Computed values

formula	symmetry	system	theory	remark	result
L12 MnPt3	Pm-3m	Nb substituting for Mn, 1 in 8	PBEsol	-	spin polarisation near the Fermi level 33.25 %; net spin moment of the cell 29.73 μB; largest spin moment on one atom 3.802 μB
Co2Pt	-	(001) film, about 11 Å thick	PBEsol	doubtful	spin polarisation near the Fermi level -74.21 %